crystal & symmetry & case & method & remark & result & expt. \\
\hline
Tl₆TeO₆ & R3̄, #148 & - & PBE & - & formation energy per atom -0.79 eV atom⁻¹ & - \\
MnFeGaBi(100) surface & Pmn2₁, #31 & slab thickness = 6.2 Å & PBE & - & net magnetic moment μ 1.34 μB per atom & - \\
HfPt₂SSe₅ & Cm, #8 & two-dimensional structure, 2 monolayers & PBE+D3(BJ) & - & average nearest-neighbor distance 2.514 Å & - \\
YLuO₃(112̄0) surface & P6₃/mmc, #194 & slab thickness = 5.5 Å & PET-MAD-S 1.6 (machine-learned potential) & - & surface energy γ 1.55 J/m² & - \\
L12 Fe3Pt & Pm-3m & Cu substituting for Pt, 1 in 8 & LDA & - & electronic density of states near the Fermi level (within about 0.4 eV) 1.337 states/eV per atom; spin polarization P close to the Fermi level -14.62 %; total magnetization of the cell 60.52 μB; max. atomic spin moment m_s 2.404 μB & - \\
SiH & P-3m1 & - & LDA & - & formation energy per atom 0.01 eV atom⁻¹ & - \\
ordered In₀.₅Ga₀.₅Se & Cm, #8 & - & PBEsol+D3(BJ) & doubtful: it relaxed to a cell whose proportions differ from the given one's by over 8% & formation energy per atom -0.48 eV atom⁻¹ & - \\
Bi2Se3 & Pnma & (001) surface, 11.4 Å film & LDA & - & calculated band gap E_g 1.04 eV & bulk Bi2Se3 (tetradymite, R-3m): band gap 0.27 eV (298 K) \\
WTe2 & - & Sb substituting for Te in a sheet, under +1% of biaxial strain in its plane, 12.5% Sb & HSE06 & doubtful & ionisation energy 4.88 eV & - \\
ordered WS₀.₅Se₁.₅ & C2/m, #12 & two-dimensional structure, 2 monolayers & r2SCAN+D3(BJ) & - & hole effective mass m_h* harmonically averaged over directions 1.026 m_0 & - \\
WMo₂S₂Se₄ & - & neutral molybdenum vacancy (next to 4 S and 2 Se) in a sheet, cell size N_atoms = 27 & LDA & doubtful & work function 5.40 eV & - \\
BaFe₂Al₉ & P6/mmm, #191 & neutral iron vacancy, cell size N_atoms = 24 & PBE & - & electronic density of states near the Fermi level (within about 0.4 eV) 0.410 states/eV per atom & - \\
Rh₃AgCu₄ & P3m1, #156 & substitutional manganese impurity at the copper site (next to 6 Cu and 6 Rh), x_Mn = 25% & LDA & doubtful & max. atomic spin moment m_s 0.002 μB & - \\
ordered Mg₀.₅Cd₀.₅Se(112̄0) surface & P3m1, #156 & slab thickness = 4.3 Å & LDA & - & ionisation energy 6.38 eV & - \\
In₃GaTe₂Se₂ & Cm, #8 & two-dimensional structure, 1-layer & PBE0@PBE & - & calculated band gap E_g 2.60 eV & - \\
face-centered cubic Tc(001) surface & - & slab thickness = 11.6 Å & MACE-MPA-0 (machine-learned potential) & - & surface energy γ 2.60 J/m² & - \\